DFT results

According to PBE0-D3(BJ), gaseous [BH2F]2 has a shortest B-H distance, centre to ligand of 1.192 Å, a maximum B-H distance between the central atom and its ligands of 1.336 Å, a central-atom-to-ligand B-F distance of 1.337 Å, a central B atomic charge from intrinsic atomic orbitals of 0.20 e, a net Bader charge on the B center of 2.05 e and an intramolecular distance between the two central atoms of 1.788 Å.
At the PBE0-D3(BJ) level, gaseous [BH2Et]2 shows a shortest B-H distance, centre to ligand of 1.195 Å, a maximum B-H distance between the central atom and its ligands of 1.320 Å, a central-atom-to-ligand B-C distance of 1.577 Å, a central B atomic charge from intrinsic atomic orbitals of -0.10 e, a net Bader charge on the B center of 1.85 e and an intramolecular distance between the two central atoms of 1.774 Å.